## AlN, Al interstitial, Cs-symmetric defect, net charge +3
PBEsol at r2SCAN's lattice results
minimum Al-N bond distance at the defect site: 1.834 Å